At the DFT-r2SCAN level, the NdBeB<sub>2</sub>ON<sub>3</sub>(10-12) surface (space group P31c, trigonal) shows a surface energy of 1.7 J/m2. At the r2SCAN+rVV10 level, Sc<sub>2</sub>O<sub>2</sub>Te (space group I4/mmm, tetragonal) shows a net moment of 0.0 μB/atom. According to DFT-HSE06, GaAlSeS2 (space group P-3m1) has a computed band gap of 2.8 eV. According to RPBE, the Ir<sub>4</sub>GaGe<sub>4</sub>(104) surface (space group P-4c2, tetragonal) has an adsorption energy of H by RPBE of -0.39 eV, an adsorption energy of OH by RPBE of -0.18 eV and an adsorption energy of H less that of OH by RPBE of -0.21 eV. According to DFT-r2SCAN, Rb<sub>2</sub>BiNbO<sub>6</sub> (space group Amm2, orthorhombic) has a volume of 14 Å³/atom. At the DFT-r2SCAN level, La3SnN (space group Pm-3m) shows a shear modulus of 44 GPa and a Young's modulus of 111 GPa. At the DFT-r2SCAN level, the Li<sub>3</sub>ScAl<sub>2</sub>C<sub>3</sub>(301) surface (space group Imm2, orthorhombic) (remark: may be polar) shows a surface energy of 1.5 J/m2. According to DFT-r2SCAN, pyrite-type osmium dioxide has a shear modulus of 170 GPa and a Young's modulus of 438 GPa. According to DFT-HSE06, carbon (C) (space group Fd-3m, cubic) has a least vertical distance from the electrons' band to the next, near its edge, in HSE06, up to 5 eV of 1.71 eV. At the DFT-HSE06 level, tin(IV) sulfate (Sn(SO<sub>4</sub>)<sub>2</sub>) (space group Pc, monoclinic) (carriers: electrons) shows an electron mass in HSE06, in the lightest direction of 0.56 mₑ, an electron mass in HSE06, in the heaviest direction of 0.64 mₑ, an assured density-of-states mass of the electrons in HSE06 of 0.58 mₑ, a complexity factor of the electrons in HSE06 of 1, an assured complexity factor of the electrons in HSE06 of 1 and a least vertical distance from the electrons' band to the next, near its edge, in HSE06 of 1.94 eV. At the DFT-r2SCAN level, ErPt<sub>2</sub>Ga (space group P6<sub>3</sub>/mmc, hexagonal) shows a bulk modulus of 150 GPa. At the DFT-HSE06 level, Li<sub>4</sub>ZnTeO<sub>6</sub> (space group C2/m, monoclinic) shows a computed band gap of 4.3 eV. According to DFT (LDA), Hf<sub>2</sub>ZrSi<sub>2</sub>Se (space group Pmmn, orthorhombic) has a density of 9.36 g/cm³, an energy above competing phases of 47 meV/atom and a states at Fermi level of 0.35 per eV per atom. At the DFT-r2SCAN level, the In<sub>3</sub>Hf<sub>6</sub>N<sub>4</sub>(0001) surface (space group P-6m2, hexagonal) shows a work function of 4.2 eV. At the r2SCAN+rVV10 level, K<sub>2</sub>Zn(N<sub>3</sub>)N (space group C2/m, monoclinic) shows a bulk modulus of 27 GPa. At the r2SCAN+U level, Li<sub>3</sub>Cr<sub>2</sub>VO<sub>6</sub> (space group C2/m, monoclinic) shows a computed least direct gap of 1.49 eV.